Simulation summary

Formula & Case & Theory & Remark & Result \\
\hline
Si$_{3}$N$_{4}$ on polar GaN surfaces & N vacancy (charge +1; 6.0 Å into the GaN from the interface at the N face (000-1) of GaN; nearest its centre are Ga at 2.0 Å, Ga at 2.0 Å and Ga at 2.0 Å) in a stack & PBEsol on HSE06 geometries & atoms' shifts narrowly missed their lab check; one small model of the interface & mean initial-state Ga 2p core-level shift (CLS) in binding energy due to the defect for 4 atoms at 2.0 Å from its centre 0.94 eV; mean initial-state N 1s core-level shift (CLS) in binding energy due to the defect for 2 atoms at 3.1 Å from its centre 0.52 eV; mean initial-state N 1s core-level shift (CLS) in binding energy due to the defect for 10 atoms at 3.2 Å from its centre 0.48 eV; initial-state Ga 2p BE with the defect minus that without it, for one atom 3.2 Å from the defect center 0.36 eV \\
SiO$_{2}$ on polar Al$_{0.25}$Ga$_{0.75}$N surfaces & Ga dangling bond (backed by three N) (charge 0; spin moment 1 μB; 0.5 Å into the Al0.25Ga0.75N from the interface at the metal face (0001) of Al0.25Ga0.75N; nearest its centre are Ga at 0.0 Å, N at 2.0 Å and N at 2.0 Å) in a stack & PBEsol on HSE06 geometries & atoms' shifts narrowly missed their lab check; one small model of the interface & initial-state Ga 2p BE with the defect minus that without it, for one atom 0.0 Å from the defect center 0.27 eV; defect-induced initial-state N 1s binding-energy shift averaged over 2 atoms 2.0 Å from the defect center (lower-valued of 2 site types at that distance) 0.03 eV; initial-state N 1s core-electron binding energy shift (ΔCEBE) induced by the defect on one atom lying 2.0 Å from its centre, the higher in value of 2 classes at that radius 0.11 eV; initial-state O 1s BE with the defect minus that without it, for one atom 3.1 Å from the defect center 0.13 eV; initial-state Al 2p BE with the defect minus that without it, for one atom 3.2 Å from the defect center -0.02 eV; mean initial-state Ga 2p core-level shift (CLS) in binding energy due to the defect for 3 atoms at 3.2 Å from its centre 0.02 eV \\